TiTaMo2 in P4mm, (110) surface, 6.7 Å film by HSE (remark: doubtful: it includes the strain energy of another functional's geometry) -> specific surface energy 2.8 J m-2
(10-10)-oriented BaSr$_{2}$Ag$_{6}$ surface in P6/mmm, No. 191, 7.1 Å film by HSE (remark: doubtful: it includes the strain energy of another functional's geometry) -> specific surface energy 0.6 J m-2
(1 1 0)-oriented MnFe$_{4}$PtNi$_{4}$ surface in P4mm, No. 99, 5.4 Å film by HSE (remark: doubtful: it includes the strain energy of another functional's geometry) -> specific surface energy 1.7 J m-2
(1 1 0)-oriented HfFeRhAl surface in F-43m, No. 216, 6.5 Å film by HSE (remark: doubtful: it includes the strain energy of another functional's geometry) -> specific surface energy 1.9 J m-2
(1 0 0)-oriented LuAgTe$_{2}$ surface in P-42$_{1}$m, No. 113, 13.7 Å film by PET-OMAD-S+D3(BJ) (machine-learned potential) -> specific surface energy 0.9 J m-2
(1 0 0)-oriented BaGa$_{3}$Al surface in I4mm, No. 107, 9.1 Å film by WC (remark: doubtful: it includes the strain energy of another functional's geometry) -> specific surface energy 0.8 J m-2
(11-20)-oriented TlCdCrCl$_{6}$ surface in P312, No. 149, 9.7 Å film by GGA-PBEsol -> specific surface energy 0.3 J m-2
(1 0 0)-oriented ordered Ba$_{0.5}$Ca$_{0.5}$ surface in P4/nmm, No. 129, 14.0 Å film by LDA (remark: doubtful: it includes the strain energy of another functional's geometry) -> specific surface energy 0.5 J m-2
(0 0 1)-oriented ScPtIn$_{2}$ surface in Cmcm, No. 63, 15.1 Å film by GGA-PBEsol -> specific surface energy 1.3 J m-2
Mg2HgSe3 in Cc, (010) surface, 19.1 Å film by GGA-PBEsol -> specific surface energy 0.4 J m-2
(1 0 0)-oriented Nb$_{6}$VPd surface in I4/mmm, No. 139, 9.1 Å film by optB88-vdW (remark: doubtful: it includes the strain energy of another functional's geometry) -> specific surface energy 2.2 J m-2
RbLi2InCl6 in R-3, (11-20) surface, 12.7 Å film by PET-OMAD-S+D3(BJ) (machine-learned potential) -> specific surface energy 0.3 J m-2